First-principles data

Formula & Symmetry & System & Theory & Remark & Result \\
\hline
Cr6NiPt & Pm-3 & no spin & r2SCAN meta-GGA & - & shear modulus 90 GPa; Young's modulus E 241 GPa \\
BaEuMg$_{2}$Ag$_{2}$ & Pmn2$_{1}$, orthorhombic & - & GGA-PBE & - & net spin moment 0.00 Bohr magnetons per atom \\
K$_{4}$SeS$_{2}$ & R$\bar{3}$m, rhombohedral & gap: G0W0, wavelength: 589, thickness: 500 & r²SCAN+rVV10 with independent particles and G0W0's gap, where absorption reaches 1 per μm & 0.54 eV above the gap & photon energy at which the absorption coefficient reaches 1 μm⁻¹ 4.10 eV \\
KNbCl$_{6}$ & C2/c, monoclinic & - & r²SCAN+rVV10 & - & heat of formation -1.80 eV atom⁻¹ \\